Calculated properties

Task: estimate the GW (G₀W₀@r2SCAN) result for Zr₂Cu₄Te₅S (space group Cm) (+4.5% (001) biaxial strain).
Answer: computed electronic band gap 0.74 eV

Task: estimate the HSE06+D3 result for TaNb2Se6H3 (space group Cc).
Answer: computed electronic band gap 2.12 eV

Task: estimate the DD-RSH-CAM result for Ca2HgO2I2 (space group C2/m) (on the lattice of Ca2HgO2Br2).
Answer: computed minimum direct band gap 4.497 eV

Q: What does PBEsol give for Sn3SSeTe (space group C2) (C2 order with 71% unlike pairs) (remark: doubtful: it relaxed to a cell whose proportions differ from the given one's by over 8%)?
A: The enthalpy of formation is -0.38 eV atom⁻¹.